DFT results

crystal & space group & case & theory & remark & result \\
\hline
CsSrBr$_3$ & Cm, #8 & - & DFT (LDA) & doubtful & harmonic mean of the directional hole effective masses 1.549 m₀ \\
AuInAsBr & P3m1, #156 & using the AuInAsI cell parameters & PBE+D3(BJ) & - & mean density of states in a window of roughly ±0.2 eV centred on E$_F$ 0.589 states/eV per atom; Fermi velocity averaged over the Fermi surface 3.110 10⁵ m/s \\
ZrNiGeSi & Pm, #6 & - & DFT-PBEsol & - & cell parameter a 6.085 angstrom; cell parameter along the b axis 2.975 angstrom; cell length c 6.804 angstrom; crystal density 6.758 g/cm^3; mean nearest-neighbour (NN) spacing 2.451 angstrom; angle between the a and c axes of the conventional cell 90.32 degrees \\
1T-LiTiSe$_2$ & - & - & DFT-PBEsol & - & mean density of states in a window of roughly ±0.2 eV centred on E$_F$ 0.563 states/eV per atom; Fermi velocity averaged over the Fermi surface 3.494 10⁵ m/s; direction-averaged Drude plasma frequency 3.538 eV; in-plane Drude plasma frequency 4.109 eV; Drude ħω_p (c-axis component) 1.945 eV; product of resistivity and electron mean free path, averaged over directions 15.36 10⁻¹⁶ Ω m² \\